DFT results

| Crystal | Symmetry | Case | Method | Remark | Result | experimental value |
|---|---|---|---|---|---|---|
| Cu3In | I4/mmm | - | LDA | - | calculated E_gap 0.00 eV | - |
| KUS3 | No. 140 | - | an independent-particle absorption spectrum (r2SCAN, shifted to HSE06's gap) | - | calculated absorption onset offset E_onset − E_g 0.06 eV; refractive-index anisotropy at 589 nm 0.858; refractive index at 589 nm 3.64 | - |
| Zn2Ga2O5 | No. 8 | - | r²SCAN | - | density ρ 4.87 g/cm3; formation energy ΔE_cp relative to the most competing phases 111 meV/atom; cohesive energy E_c 4.35 eV per atom | - |
| ZrPt3 | No. 166 | - | r2SCAN+rVV10 | - | density ρ 17.43 g/cm3; formation energy ΔE_cp relative to the most competing phases 6 meV/atom; cohesive energy E_c 7.20 eV per atom; electronic DOS g(E_F) 0.193 per eV per atom | - |
| MgBeS2 | I-42d | - | r2SCAN+rVV10 | - | volume per atom 18.0 Å^3/atom | - |
| W2ReC3 | No. 190 | - | Meep, on r2SCAN | - | wire-grid transmission for the passed polarisation at 365 nm 58 % | - |
| LaScPd2BiSb | No. 115 | - | r²SCAN | - | G 40 GPa; modulus of elasticity 104 GPa | - |
| CoAl5(BO3)6 | No. 150 | - | HSE | - | phonon mean free path at 50% cumulative lattice thermal conductivity at 300 K (BTE, HSE06) 47.7 nm; orientation-averaged phonon thermal conductivity at 300 K excluding phonon-isotope scattering (BTE with the HSE06 hybrid functional) 32.41 W/mK; proportion of heat-carrying phonon scattering due to 4-phonon interactions at 300 K (Peierls-Boltzmann equation, HSE06 hybrid functional) 2.1 % | - |
| L12 TiPd3 | Pm-3m | - | r²SCAN | - | charge-current spin polarization P_j (majority spin positive) 0.00 %; minimum directional plasma frequency 2.63 eV; largest plasma energy ħω_p along any direction 2.63 eV; ρλ 32.0 10⁻¹⁶ Ω m²; best-axis resistivity scaling figure of merit ρ_0 × λ 32.0 10⁻¹⁶ Ω m²; resistivity times electron mean free path along the axis where the product is largest 32.0 10⁻¹⁶ Ω m² | - |
| ZnAl6Si2 | No. 12 | - | r2SCAN+rVV10 | - | density ρ 3.45 g/cm3; formation energy ΔE_cp relative to the most competing phases 146 meV/atom; cohesive energy E_c 3.61 eV per atom; electronic DOS g(E_F) 0.36 per eV per atom | - |
| Sr2BC3O5N3 | No. 146 | - | HSE | - | ΔH_f -1.67 eV per atom | - |
| PrOs4P12 | No. 204 | - | r²SCAN | - | density ρ 7.94 g/cm3; formation energy ΔE_cp relative to the most competing phases 11 meV/atom; electronic DOS g(E_F) 0.28 per eV per atom | - |
| Mg5ZnSn6Sb12 | No. 1 | - | r²SCAN | - | ΔH_f -0.20 eV per atom | - |
| CrB-type YGe | - | - | r²SCAN | - | density ρ 5.90 g/cm3; formation energy ΔE_cp relative to the most competing phases -37 meV/atom; cohesive energy E_c 4.98 eV per atom; electronic DOS g(E_F) 0.44 per eV per atom | - |
| NH4Na2Tl3Be2InAlF14 | No. 1 | - | G0W0 from r2SCAN | - | minimum vertical gap from one-shot GW before the excitonic correction 6.64 eV | - |
| Al2OSe2 | No. 164 | - | G0W0 with spin-orbit coupling | - | calculated E_gap 5.33 eV | - |
| IrGaGe | P4mm | - | r²SCAN | - | G 64 GPa; modulus of elasticity 168 GPa | - |
| TcGa2Sn | No. 14 | - | r2SCAN+rVV10 | - | ΔH_f -0.21 eV per atom | - |
| Cu2CdGeTeSe3 | Cm | - | r2SCAN+rVV10 | - | BTE-calculated LTC along the a axis at 300 K using r2SCAN 3.87 W/mK; b-axis lattice thermal conductivity at 300 K from the Boltzmann transport equation with r2SCAN 4.03 W/mK; c-axis lattice thermal conductivity at 300 K from the Boltzmann transport equation with r2SCAN 3.55 W/mK; phonon mean free path at 50% cumulative lattice thermal conductivity at 300 K (BTE, r2SCAN) 122.3 nm; isotope-pure κ_ph at T = 300 K, averaged over directions (BTE, r2SCAN) 3.77 W/mK; four-phonon contribution to the total scattering rate of heat-carrying phonons at 300 K (BTE, r2SCAN) 15.2 % | - |
| cubic perovskite SrGeO3 | - | - | HSE | - | HSE06 lattice thermal conductivity in the a direction at 300 K from the phonon BTE 8.69 W/mK; BTE-calculated LTC along the b axis at 300 K using HSE06 8.69 W/mK; BTE-predicted c-direction phonon thermal conductivity κ_ph at 300 K in HSE06 8.69 W/mK; phonon mean free path at 50% cumulative lattice thermal conductivity at 300 K (BTE, HSE06) 5.1 nm; orientation-averaged phonon thermal conductivity at 300 K excluding phonon-isotope scattering (BTE with the HSE06 hybrid functional) 8.76 W/mK; proportion of heat-carrying phonon scattering due to 4-phonon interactions at 300 K (Peierls-Boltzmann equation, HSE06 hybrid functional) 11.9 % | - |
| PtBe4Al | No. 216 | - | r²SCAN | - | ΔH_f -0.47 eV per atom | - |
| Na4TeO5 | No. 2 | - | r2SCAN, averaged at 300 K, over all directions | - | ⟨m_h*⟩ 19.41 m0 | - |
| NaSb | No. 14 | - | r2SCAN+rVV10 | - | density ρ 4.14 g/cm3; formation energy ΔE_cp relative to the most competing phases -30 meV/atom; cohesive energy E_c 2.40 eV per atom | density = 4.03 g/cm³ (monoclinic, calculated from crystal structure) |
| SbAs2Se6 | No. 15 | - | r2SCAN+rVV10, for the best-conducting or the mean polarisation | above a zero of ε1 at 0.71 eV that is too damped to count | first plasmon energy E_p (best-conducting or mean polarisation) 18.97 eV | - |
| SrFeO4 | No. 88 | - | r²SCAN | - | ΔH_f -1.84 eV per atom | - |
| Pd12P2H5 | No. 25 | spin-orbit: if heavy | anisotropic Eliashberg theory in r2SCAN | - | r2SCAN superconducting critical temperature from the anisotropic Eliashberg equations with any spin–orbit coupling (SOC) correction applied 5.9 K | - |
| NiZnAl4 | No. 125 | (210) face, spin-restricted | r²SCAN | - | specific surface energy 1.23 J/m^2 | - |
| ZrZn3 | No. 221 | spin-orbit: if heavy | r2SCAN with the coupling to phonons | - | electronic heat capacity coefficient calculated with r2SCAN, after any correction for spin-orbit interaction 9.90 mJ/(mol K²) | - |
| Y2Al2C3 | No. 166 | temperature: 600, bands: hse06, doping: 20 | Boltzmann transport in two models of scattering (r2SCAN's bands fitted to HSE06's, with spin-orbit coupling) | - | two-signed thermoelectric power at T = 600 K -44 μV/K | - |
| Cs2Pd3SnSe6 | R-3m | - | HSE | - | calculated E_gap 1.54 eV | - |
| CdSnIrO6 | P312 | temperature: 300 | r²SCAN | without scattering by spins | lattice contribution to the thermal conductivity at 300 K, maximized over direction (Boltzmann equation, r2SCAN functional) 7.45 W/mK; isotope-pure κ_ph at T = 300 K, averaged over directions (BTE, r2SCAN) 6.46 W/mK; BTE-calculated LTC along the a axis at 300 K using r2SCAN 7.45 W/mK; b-axis lattice thermal conductivity at 300 K from the Boltzmann transport equation with r2SCAN 7.45 W/mK; c-axis lattice thermal conductivity at 300 K from the Boltzmann transport equation with r2SCAN 4.25 W/mK | - |
| Cu3TaTe4 | No. 215 | temperature: 900, bands: hse06, carriers: electrons, doping: 19 | strained cells' stresses (r2SCAN) | - | longitudinal elastic constant supplied to AMSET 65 GPa | - |